DFT results

AlN (aluminum nitride), complex formed by N-site C and N-site C, charge +4, Cs symmetry, local vibrational mode: the only one, mainly a stretch of C-C / DFT (r2SCAN) / wave number within the harmonic approximation 1831 1/cm / harmonic wavenumber for ¹²C → ¹³C isotopic substitution at both C sites of the defect 1759 1/cm
ZnTe [F-43m], Al on Zn's site next to P on Te's site, charge 0, C3v symmetry, local vibrational mode: the 3rd highest of 6 found about its light atoms, 2-fold degenerate / DFT (r2SCAN) (remark: the defect has a further local mode, which wasn't calculated; further local modes may be missing) / wave number within the harmonic approximation 275 1/cm / harmonic vibrational frequency (64-site supercell, single k-point) 276 1/cm
Si(001)-2x1 with a chemisorbed H layer, band of the bend of GeH bonded to B, Ge and two Si (mixed with the Ge-B stretch of BH2 bonded to two Ge; 2 modes per cell) at the reacting site after the step BH3(g) + H* → BH2* + H2(g) (at a surface Ge atom next to Ge), slab model with a cell area of 2.4 nm² / r²SCAN+rVV10 (remark: the product may have lower forms) / intensity-weighted centroid of the harmonic frequencies 547 1/cm / harmonic frequency ω of the deuterated analog (D for H) 394 1/cm
hydroxylated h-La2O3(0001) (10.0 OH nm⁻²), band of the Mo-O stretch of O bonded to Mo (one mode per cell) at the reacting site after the step O-H* + MoO2Cl2 → O-MoO2Cl* + HCl, slab model with a cell area of 1.2 nm² / r²SCAN+rVV10 (remark: such values missed their lab check in r2SCAN+rVV10; one of several forms of this termination; the product may have lower forms) / wave number (harmonic) 982 1/cm / harmonic frequency ω of the deuterated analog (D for H) 981 1/cm
α-cristobalite SiO2(101) with 4.9 single silanols per nm², band of the Si-O stretch of OH bonded to Si (mixed with the motion of the slab's own bonds; 2 modes per cell) at the reacting site after the step O-H* + BCl3 → O-BCl2* + HCl, 1.6 nm² cell / r²SCAN+rVV10 (remark: such values missed their lab check in r2SCAN+rVV10; the product may have lower forms) / intensity-weighted centroid of the harmonic frequencies 970 1/cm / harmonic frequency ω of the deuterated analog (D for H) 943 1/cm
uncovered (0001) face of ruthenium, band of the rock of CH3 bonded to three Ru (2 modes per cell) at the reacting site after the step NMe2* → NMe* + CH3* (earlier: NMe2 is adsorbed alone), slab model with a cell area of 1.0 nm² / rev-vdW-DF2 (remark: such values missed their lab check in r2SCAN+rVV10; the product may have lower forms) / intensity-weighted centroid of the harmonic frequencies 454 1/cm
clean Si0.75Ge0.25(001)-2×1, gain peak (mostly the Si-H stretch of SiH bonded to three Si) in the infrared difference spectrum (after less before, reacting groups only, field normal to the surface, 20 cm-1 line width) of the step AsH3(g) → AsH2* + H* (at the two atoms of one dimer (bare Si and bare Si)), 2.4 nm² cell / r²SCAN+rVV10 (remark: the product may have lower forms) / wave number (harmonic) 2160 1/cm
zircon-type ZrSiO4, complex formed by the H interstitial and Si-site P, charge 0, Cs symmetry, local vibrational mode: the highest of 5, mainly a stretch of P-H / PBEsol at r²SCAN's lattice (remark: rough, as the stretch pulls hard on its neighbours) / wave number within the harmonic approximation 2481 1/cm
mixed adlayer of H2S, SH and H on sphalerite-structure ZnS(110), formed by adsorbing one molecule per top-layer Zn and dissociating a third of the molecules, band of the S-H stretch of hydrogen-bonded SH2 bonded to Zn (the higher in wavenumber of 2 such; one mode per cell), slab model with a cell area of 1.2 nm² / DFT-PBEsol / wave number (harmonic) 2075 1/cm
β-Si3N4(0001) with 6.0 NH2 and 6.0 NH per nm², band of the twist of NH2 bonded to two Si (mixed with the Mo-N stretch of N bonded to Mo and Si; one mode per cell) at the reacting site after the step N-H* + MoF6 → N-MoF5* + HF, 1.5 nm² cell / rev-vdW-DF2 (remark: such values missed their lab check in r2SCAN+rVV10; other bonds also changed, which the equation doesn't show; the product may have lower forms) / wave number (harmonic) 1125 1/cm
alpha-quartz germania, complex formed by a vacant O site and Ge-site P, charge -1, C1 symmetry, local vibrational mode: the 5th highest of 7, mostly of atoms other than the defect's P, in a phonon gap / DFT (r2SCAN) (remark: its lab check passed, but had no case like this) / wave number within the harmonic approximation 398 1/cm
Si0.5Ge0.5(100) dimer row with OH on Si and H on Ge in every dimer, alternating side to side, band of the symmetric Si-C stretch of CH3 bonded to Si (mixed with the symmetric Si-O stretch of O bonded to two Si; the lower in wavenumber of 2 such; one mode per cell) at the reacting site after the step O-H* + SiMe3(NMe2) → O-SiMe3* + HNMe2, slab model with a cell area of 1.2 nm² / DFT-PBEsol (remark: one random arrangement of the alloy; the product may have lower forms) / wave number (harmonic) 556 1/cm